Simulation summary

BaIn2Ga2 [I4/mmm] by DFT-r2SCAN → worst-axis resistivity scaling figure of merit ρ_0 × λ 50.8 ×10⁻¹⁶ Ω m²
Ca2Ag2Au15 [R-3m] by DFT-r2SCAN → worst-axis resistivity scaling figure of merit ρ_0 × λ 19.9 ×10⁻¹⁶ Ω m²
SnMo6Se8 Chevrel phase by DFT-r2SCAN → worst-axis resistivity scaling figure of merit ρ_0 × λ 67.7 ×10⁻¹⁶ Ω m²
PtAg6Au12 [R-3] by DFT-r2SCAN → worst-axis resistivity scaling figure of merit ρ_0 × λ 12.3 ×10⁻¹⁶ Ω m²
Y3Pd2In [P4/mmm] by DFT-r2SCAN → worst-axis resistivity scaling figure of merit ρ_0 × λ 15.8 ×10⁻¹⁶ Ω m²
CaCuZn4 [Pmma] by DFT-r2SCAN → worst-axis resistivity scaling figure of merit ρ_0 × λ 22.0 ×10⁻¹⁶ Ω m²
Fe2AuAl [P4mm] by DFT-r2SCAN → worst-axis resistivity scaling figure of merit ρ_0 × λ 16.3 ×10⁻¹⁶ Ω m², degree of spin polarization of the current 58 %
MgNiGa2 [Cmcm] by DFT-r2SCAN → worst-axis resistivity scaling figure of merit ρ_0 × λ 18.2 ×10⁻¹⁶ Ω m²
Sr5Pt19 [R-3m] by DFT-r2SCAN → worst-axis resistivity scaling figure of merit ρ_0 × λ 30.6 ×10⁻¹⁶ Ω m²
MnNi2Ir6 [P-1] by DFT-r2SCAN → worst-axis resistivity scaling figure of merit ρ_0 × λ 20.7 ×10⁻¹⁶ Ω m²
ZrTa3Ru4 [Pmmm] by DFT-r2SCAN → worst-axis resistivity scaling figure of merit ρ_0 × λ 14.9 ×10⁻¹⁶ Ω m², degree of spin polarization of the current 7 %
Ti2PtN [R-3m] by DFT-r2SCAN → worst-axis resistivity scaling figure of merit ρ_0 × λ 39.6 ×10⁻¹⁶ Ω m²